DFT results

An In atom (bonded to 5 O and 1 H; to 6 O without the defect; 2.30 Å from the defect) at an O vacancy holding one H (charge +1; as H on metal; the missing O was bonded to 2 In, 1 Ga and 1 Zn; nearest metals Ga at 1.8 Å, In at 2.2 Å, In at 2.3 Å, Zn at 2.4 Å and In at 3.6 Å) in amorphous InGaZnO4 (cooled at 270 K/ps) was studied in LAK on r2SCAN geometries (remark: such values missed their lab check, which had only other elements; a learned potential made the glass), where its quadrupole coupling C_Q of ¹¹⁵In equals 211 MHz.